Simulation summary

## gaseous GeH2(OMe)2, name: dimethoxygermane
binary-encounter-Bethe (BEB) theory on Hartree-Fock orbitals with an ωB97M-V threshold results
remark: not checked against measurements
σ_ion (total, electron impact, 100 eV): 12.2 Å²
σ_ion (total, electron impact, 200 eV): 9.93 Å²
σ_ion (total, electron impact, 500 eV): 5.93 Å²
σ_ion (total, electron impact, 1000 eV): 3.62 Å²

## gaseous TiF4(py), name: tetrafluoro(pyridine)titanium
binary-encounter-Bethe (BEB) theory on Hartree-Fock orbitals with an ωB97M-V threshold results
remark: not checked against measurements; Hartree-Fock's electronic state may differ from DFT's
σ_ion (total, electron impact, 100 eV): 16.7 Å²
σ_ion (total, electron impact, 200 eV): 14.6 Å²
σ_ion (total, electron impact, 500 eV): 9.31 Å²
σ_ion (total, electron impact, 1000 eV): 5.84 Å²

## gaseous BiBr3, name: bismuth tribromide
binary-encounter-Bethe (BEB) theory on Hartree-Fock orbitals with an ωB97M-V threshold results
remark: not checked against measurements
σ_ion (total, electron impact, 100 eV): 14.8 Å²
σ_ion (total, electron impact, 200 eV): 10.9 Å²
σ_ion (total, electron impact, 500 eV): 6.03 Å²
σ_ion (total, electron impact, 1000 eV): 3.57 Å²

## gaseous NiOBr, name: bromooxonickel
binary-encounter-Bethe (BEB) theory on Hartree-Fock orbitals with an ωB97M-V threshold results
remark: not checked against measurements; its ionization threshold is unsure; Hartree-Fock's electronic state may differ from DFT's
σ_ion (total, electron impact, 100 eV): 7.76 Å²
σ_ion (total, electron impact, 200 eV): 6.43 Å²
σ_ion (total, electron impact, 500 eV): 4.04 Å²
σ_ion (total, electron impact, 1000 eV): 2.55 Å²

## gaseous GaOBr, name: bromooxogallium
binary-encounter-Bethe (BEB) theory on Hartree-Fock orbitals with an ωB97M-V threshold results
remark: not checked against measurements
σ_ion (total, electron impact, 100 eV): 7.97 Å²
σ_ion (total, electron impact, 200 eV): 6.51 Å²
σ_ion (total, electron impact, 500 eV): 4.03 Å²
σ_ion (total, electron impact, 1000 eV): 2.53 Å²

## gaseous CrF3, name: chromium trifluoride
binary-encounter-Bethe (BEB) theory on Hartree-Fock orbitals with an ωB97M-V threshold results
remark: not checked against measurements; Hartree-Fock's electronic state may differ from DFT's
σ_ion (total, electron impact, 100 eV): 5.48 Å²
σ_ion (total, electron impact, 200 eV): 5.28 Å²
σ_ion (total, electron impact, 500 eV): 3.64 Å²
σ_ion (total, electron impact, 1000 eV): 2.37 Å²

## gaseous CoHF, name: fluorohydridocobalt
binary-encounter-Bethe (BEB) theory on Hartree-Fock orbitals with an ωB97M-V threshold results
remark: not checked against measurements; Hartree-Fock's electronic state may differ from DFT's
σ_ion (total, electron impact, 100 eV): 4.39 Å²
σ_ion (total, electron impact, 200 eV): 3.99 Å²
σ_ion (total, electron impact, 500 eV): 2.72 Å²
σ_ion (total, electron impact, 1000 eV): 1.77 Å²

## gaseous BrO2, name: bromine dioxide
binary-encounter-Bethe (BEB) theory on Hartree-Fock orbitals with an ωB97M-V threshold results
remark: not checked against measurements; its ionization threshold is unsure
σ_ion (total, electron impact, 100 eV): 5.70 Å²
σ_ion (total, electron impact, 200 eV): 4.86 Å²
σ_ion (total, electron impact, 500 eV): 3.01 Å²
σ_ion (total, electron impact, 1000 eV): 1.86 Å²

## gaseous Al(NCO)3, name: tris(isocyanato)aluminium
binary-encounter-Bethe (BEB) theory on Hartree-Fock orbitals with an ωB97M-V threshold results
remark: not checked against measurements
σ_ion (total, electron impact, 100 eV): 13.6 Å²
σ_ion (total, electron impact, 200 eV): 11.7 Å²
σ_ion (total, electron impact, 500 eV): 7.28 Å²
σ_ion (total, electron impact, 1000 eV): 4.52 Å²

## gaseous WO2H(OiPr), name: hydrido(isopropoxo)dioxotungsten
binary-encounter-Bethe (BEB) theory on Hartree-Fock orbitals with an ωB97M-V threshold results
remark: not checked against measurements; Hartree-Fock's electronic state may differ from DFT's
σ_ion (total, electron impact, 100 eV): 15.1 Å²
σ_ion (total, electron impact, 200 eV): 12.7 Å²
σ_ion (total, electron impact, 500 eV): 7.79 Å²
σ_ion (total, electron impact, 1000 eV): 4.81 Å²

## gaseous OAc, name: the neutral radical of the acetato ligand
binary-encounter-Bethe (BEB) theory on Hartree-Fock orbitals with an ωB97M-V threshold results
remark: not checked against measurements
σ_ion (total, electron impact, 100 eV): 6.52 Å²
σ_ion (total, electron impact, 200 eV): 5.60 Å²
σ_ion (total, electron impact, 500 eV): 3.49 Å²
σ_ion (total, electron impact, 1000 eV): 2.17 Å²

## gaseous Li(OAc), name: (acetato)lithium
binary-encounter-Bethe (BEB) theory on Hartree-Fock orbitals with an ωB97M-V threshold results
remark: not checked against measurements
σ_ion (total, electron impact, 100 eV): 8.62 Å²
σ_ion (total, electron impact, 200 eV): 7.20 Å²
σ_ion (total, electron impact, 500 eV): 4.41 Å²
σ_ion (total, electron impact, 1000 eV): 2.72 Å²

## gaseous NHCl2, name: dichloroamine
binary-encounter-Bethe (BEB) theory on Hartree-Fock orbitals with an ωB97M-V threshold results
remark: not checked against measurements
σ_ion (total, electron impact, 100 eV): 8.04 Å²
σ_ion (total, electron impact, 200 eV): 6.36 Å²
σ_ion (total, electron impact, 500 eV): 3.71 Å²
σ_ion (total, electron impact, 1000 eV): 2.24 Å²

## gaseous MoF3Cl3, name: trichlorotrifluoromolybdenum
binary-encounter-Bethe (BEB) theory on Hartree-Fock orbitals with an ωB97M-V threshold results
remark: not checked against measurements; Hartree-Fock's electronic state may differ from DFT's
σ_ion (total, electron impact, 100 eV): 14.1 Å²
σ_ion (total, electron impact, 200 eV): 12.0 Å²
σ_ion (total, electron impact, 500 eV): 7.43 Å²
σ_ion (total, electron impact, 1000 eV): 4.62 Å²

## gaseous TeO2(OH), name: hydroxodioxotellurium
binary-encounter-Bethe (BEB) theory on Hartree-Fock orbitals with an ωB97M-V threshold results
remark: not checked against measurements
σ_ion (total, electron impact, 100 eV): 7.83 Å²
σ_ion (total, electron impact, 200 eV): 6.65 Å²
σ_ion (total, electron impact, 500 eV): 4.11 Å²
σ_ion (total, electron impact, 1000 eV): 2.54 Å²

## gaseous TaClBr4, name: tetrabromochlorotantalum
binary-encounter-Bethe (BEB) theory on Hartree-Fock orbitals with an ωB97M-V threshold results
remark: not checked against measurements; Hartree-Fock's electronic state may differ from DFT's
σ_ion (total, electron impact, 100 eV): 20.6 Å²
σ_ion (total, electron impact, 200 eV): 15.6 Å²
σ_ion (total, electron impact, 500 eV): 8.88 Å²
σ_ion (total, electron impact, 1000 eV): 5.31 Å²

## gaseous AlCl2(SH), name: dichloro(sulfanyl)aluminium
binary-encounter-Bethe (BEB) theory on Hartree-Fock orbitals with an ωB97M-V threshold results
remark: not checked against measurements
σ_ion (total, electron impact, 100 eV): 11.6 Å²
σ_ion (total, electron impact, 200 eV): 8.80 Å²
σ_ion (total, electron impact, 500 eV): 4.97 Å²
σ_ion (total, electron impact, 1000 eV): 2.96 Å²

## gaseous SiH3(OMe), name: methoxysilane
binary-encounter-Bethe (BEB) theory on Hartree-Fock orbitals with an ωB97M-V threshold results
remark: not checked against measurements
σ_ion (total, electron impact, 100 eV): 8.01 Å²
σ_ion (total, electron impact, 200 eV): 6.40 Å²
σ_ion (total, electron impact, 500 eV): 3.77 Å²
σ_ion (total, electron impact, 1000 eV): 2.28 Å²

## gaseous SnMeBr3, name: tribromo(methyl)tin
binary-encounter-Bethe (BEB) theory on Hartree-Fock orbitals with an ωB97M-V threshold results
remark: not checked against measurements
σ_ion (total, electron impact, 100 eV): 16.7 Å²
σ_ion (total, electron impact, 200 eV): 12.5 Å²
σ_ion (total, electron impact, 500 eV): 7.00 Å²
σ_ion (total, electron impact, 1000 eV): 4.16 Å²

## gaseous GeCl4(NMe3), name: tetrachloro(trimethylamine)germanium
binary-encounter-Bethe (BEB) theory on Hartree-Fock orbitals with an ωB97M-V threshold results
remark: not checked against measurements
σ_ion (total, electron impact, 100 eV): 24.2 Å²
σ_ion (total, electron impact, 200 eV): 19.0 Å²
σ_ion (total, electron impact, 500 eV): 11.0 Å²
σ_ion (total, electron impact, 1000 eV): 6.61 Å²

## gaseous TiCl3(NH2), name: amidotrichlorotitanium
binary-encounter-Bethe (BEB) theory on Hartree-Fock orbitals with an ωB97M-V threshold results
remark: not checked against measurements; Hartree-Fock's electronic state may differ from DFT's
σ_ion (total, electron impact, 100 eV): 13.9 Å²
σ_ion (total, electron impact, 200 eV): 11.1 Å²
σ_ion (total, electron impact, 500 eV): 6.49 Å²
σ_ion (total, electron impact, 1000 eV): 3.94 Å²

## gaseous SnO(OH)2, name: dihydroxooxotin
binary-encounter-Bethe (BEB) theory on Hartree-Fock orbitals with an ωB97M-V threshold results
remark: not checked against measurements
σ_ion (total, electron impact, 100 eV): 8.16 Å²
σ_ion (total, electron impact, 200 eV): 6.87 Å²
σ_ion (total, electron impact, 500 eV): 4.22 Å²
σ_ion (total, electron impact, 1000 eV): 2.60 Å²

## gaseous TaCl5(NHMe2), name: pentachloro(dimethylamine)tantalum
binary-encounter-Bethe (BEB) theory on Hartree-Fock orbitals with an ωB97M-V threshold results
remark: not checked against measurements; its ionization threshold is unsure; Hartree-Fock's electronic state may differ from DFT's
σ_ion (total, electron impact, 100 eV): 25.2 Å²
σ_ion (total, electron impact, 200 eV): 19.9 Å²
σ_ion (total, electron impact, 500 eV): 11.6 Å²
σ_ion (total, electron impact, 1000 eV): 7.01 Å²

## gaseous borazine
binary-encounter-Bethe (BEB) theory on Hartree-Fock orbitals with an ωB97M-V threshold results
remark: not checked against measurements
σ_ion (total, electron impact, 100 eV): 11.8 Å²
σ_ion (total, electron impact, 200 eV): 9.49 Å²
σ_ion (total, electron impact, 500 eV): 5.62 Å²
σ_ion (total, electron impact, 1000 eV): 3.42 Å²